Simulation summary

V_{Ti}⁰ in a sheet of titanium trisulfide (TiS3) (supercell size: 32 atoms, chemical potential limit: S-rich) was studied in r2SCAN, where its E_f equals 2.60 eV.
V_{N}⁰ in tetragonal LiH2N (32-site supercell, all Δμ = 0 relative to the elemental phases) was studied in WC (remark: doubtful: it includes the strain energy of another functional's geometry), where its E_f equals 3.10 eV.
A neutral Mg vacancy in MgCaO2 (R-3m) (28-atom cell, from the pure elements) was studied in SevenNet-l3i5 (machine-learned potential), where its E_f equals 7.58 eV.
Within LDA, Te_{i}⁰ in chromium(III) telluride (Cr2Te3) (R-3, #148) (supercell size: 30 atoms, chemical potential limit: Te-rich) is found to have an E_f of 2.69 eV.
V_{N}⁰ (site 1 of 3) in Sc5InN6 (P-3m1, #164) (48-site supercell, all Δμ = 0 relative to the elemental phases) was studied in PBEsol, where its E_f equals 3.55 eV.
Within PBEsol, V_{As}⁰ in a sheet of GeAsSe (24-site supercell, all Δμ = 0 relative to the elemental phases) is found to have an E_f of 1.55 eV.
H_{i}⁰ in ordered Ge0.5Si2.5N4 (I-4, #82) (56-site supercell, all Δμ = 0 relative to the elemental phases) was studied in PBEsol+D3 (remark: doubtful: it includes the strain energy of another functional's geometry), where its E_f equals 2.71 eV.
V_{Nb}⁰ in ordered Ta0.875Nb0.125 (Im-3m, #229) (supercell size: 32 atoms, chemical potential limit: Ta-rich) was studied in MACE-MPA-0 (machine-learned potential), where its E_f equals 3.04 eV.
A neutral Ga vacancy (site 3 of 4) in InGa4P4Sb (Cm) (30-atom cell, from the pure elements) was studied in PET-OMat-S (machine-learned potential), where its E_f equals 3.87 eV.
Within PBE, Cu_{i}⁰ in PbSi3C4 (Pmm2, #25) (32-site supercell, all Δμ = 0 relative to the elemental phases) (remark: doubtful: it includes the strain energy of another functional's geometry) is found to have an E_f of 4.73 eV.
S_{Se}⁰ in ordered WS1.75Se0.25 (P3m1, #156) (48-site supercell, all Δμ = 0 relative to the elemental phases) was studied in r²SCAN+D3(BJ) (remark: doubtful: it includes the strain energy of another functional's geometry), where its E_f equals -0.70 eV.
Within PBE, Au_{i}⁰ in AuAg (P-6m2, #187) (supercell size: 36 atoms, chemical potential limit: Ag-rich) (remark: doubtful) is found to have an E_f of 3.37 eV.